Stillinger-Weber (force field) predicts that HgZn6Se7 (space group #160) has a GH of 25.81 GPa, an aggregate Young's modulus Y (VRH) of 67.97 GPa, an elastic modulus C11 of 102.4 GPa, an elastic modulus C12 of 45.88 GPa, an elastic modulus C13 of 40.89 GPa and an elastic modulus C33 of 96.76 GPa.

EAM (force field) predicts that MoAgPt (space group #65) (remark: doubtful: it relaxed to a cell whose proportions differ from the given one's by over 8%) has a GH of 32.60 GPa, an aggregate Young's modulus Y (VRH) of 90.55 GPa, a Poisson's ratio (Voigt–Reuss–Hill average) of 0.389, a longitudinal wave velocity of the polycrystalline aggregate of 3.608 km/s, a polycrystalline transverse sound velocity of 1.538 km/s and an elastic Debye temperature θD of 205.3 K.

r2SCAN predicts that ordered HgS0.5Te0.5 (space group #122) has a GH of 14.07 GPa, an aggregate Young's modulus Y (VRH) of 38.45 GPa, an elastic modulus C11 of 58.60 GPa, an elastic modulus C12 of 42.47 GPa, an elastic modulus C13 of 43.01 GPa and an elastic modulus C33 of 58.48 GPa.

MACE-MPA-0 (machine-learned potential) predicts that CaPbC2O6 (space group #148) has a GH of 23.54 GPa, an aggregate Young's modulus Y (VRH) of 63.01 GPa, an elastic modulus C11 of 131.4 GPa, an elastic modulus C12 of 60.01 GPa, an elastic modulus C13 of 51.64 GPa and an elastic modulus C33 of 58.90 GPa.

rVV10 gives C24H14N2O2Te2 (space group #14) a GH of 4.40 GPa, an aggregate Young's modulus Y (VRH) of 11.99 GPa and a Poisson's ratio (Voigt–Reuss–Hill average) of 0.363.

PET-OMat-S (machine-learned potential) gives Ni3CuO (space group Pm-3m) a GH of 37.70 GPa, an aggregate Young's modulus Y (VRH) of 97.93 GPa, an elastic modulus C11 of 137.9 GPa, an elastic modulus C12 of 52.73 GPa, an elastic modulus C44 of 34.75 GPa and a Poisson's ratio (Voigt–Reuss–Hill average) of 0.299.

PET-OMat-S (machine-learned potential) gives Fe4ZnGaN2 (space group P-6m2) (remark: doubtful: it relaxed to a cell whose proportions differ from the given one's by over 8%) a GH of 59.42 GPa, an aggregate Young's modulus Y (VRH) of 153.8 GPa, an elastic modulus C11 of 188.7 GPa, an elastic modulus C12 of 94.03 GPa, an elastic modulus C13 of 83.07 GPa and an elastic modulus C33 of 223.6 GPa.

MACE-MPA-0+D3(BJ) (machine-learned potential) gives Mg4PbSiO8 (space group P3m1) a GH of 34.52 GPa, an aggregate Young's modulus Y (VRH) of 92.97 GPa, an elastic modulus C11 of 134.9 GPa, an elastic modulus C12 of 76.35 GPa, an elastic modulus C13 of 59.26 GPa and an elastic modulus C33 of 282.7 GPa.

PET-OMat-S (machine-learned potential) predicts that HfTaW2C4 (space group #12) has a GH of 196.3 GPa, an aggregate Young's modulus Y (VRH) of 485.6 GPa, a Poisson's ratio (Voigt–Reuss–Hill average) of 0.237, a longitudinal wave velocity of the polycrystalline aggregate of 6.282 km/s, a polycrystalline transverse sound velocity of 3.688 km/s and an elastic Debye temperature θD of 544.9 K.

PET-OMat-S (machine-learned potential) gives ZrMoSiC3 (space group P3m1) a GH of 49.45 GPa, an aggregate Young's modulus Y (VRH) of 135.2 GPa, an elastic modulus C11 of 263.8 GPa, an elastic modulus C12 of 155.9 GPa, an elastic modulus C13 of 119.5 GPa and an elastic modulus C33 of 220.4 GPa.

SevenNet-0 (machine-learned potential) predicts that Hf4Pt3Co (space group #6) has a GH of 26.73 GPa, an aggregate Young's modulus Y (VRH) of 75.94 GPa, a Poisson's ratio (Voigt–Reuss–Hill average) of 0.420, a longitudinal wave velocity of the polycrystalline aggregate of 3.545 km/s, a polycrystalline transverse sound velocity of 1.313 km/s and an elastic Debye temperature θD of 168.8 K.

PBEsol gives RbIF (space group #139) a GH of 5.82 GPa, an aggregate Young's modulus Y (VRH) of 15.91 GPa, an elastic modulus C11 of 29.87 GPa, an elastic modulus C12 of 7.00 GPa and an elastic modulus C13 of 13.58 GPa.

PET-OMat-S (machine-learned potential) predicts that MnCoGa (space group #107) has a GH of 52.04 GPa, an aggregate Young's modulus Y (VRH) of 138.0 GPa, an elastic modulus C11 of 156.7 GPa, an elastic modulus C12 of 123.1 GPa, an elastic modulus C13 of 111.1 GPa and an elastic modulus C33 of 187.6 GPa.

PET-OMat-S (machine-learned potential) predicts that Mn2Hg5Ga (space group Pbam) (remark: not the ground state) has a GH of 10.73 GPa, an aggregate Young's modulus Y (VRH) of 29.19 GPa, a Poisson's ratio (Voigt–Reuss–Hill average) of 0.360, a longitudinal wave velocity of the polycrystalline aggregate of 2.088 km/s, a polycrystalline transverse sound velocity of 0.975 km/s and an elastic Debye temperature θD of 117.1 K.

MACE-MPA-0 (machine-learned potential) predicts that MgSc2SiO6 (space group #148) has a GH of 91.44 GPa, an aggregate Young's modulus Y (VRH) of 225.8 GPa, an elastic modulus C11 of 320.2 GPa, an elastic modulus C12 of 117.1 GPa, an elastic modulus C13 of 41.33 GPa and an elastic modulus C33 of 260.6 GPa.

PET-MAD-S 1.6 (machine-learned potential) predicts that ordered MgGeP1.5As0.5 (space group #38) (P1 ordered phase, 50% dissimilar pairs) has a GH of 22.63 GPa, an aggregate Young's modulus Y (VRH) of 59.81 GPa, a largest normal-mode wavenumber at the simulation cell's Brillouin-zone center of 457.9 1/cm, a configurational energy (C2 ordering taken as zero) of 109.8 meV/atom, a Poisson's ratio (Voigt–Reuss–Hill average) of 0.322 and a longitudinal wave velocity of the polycrystalline aggregate of 5.163 km/s.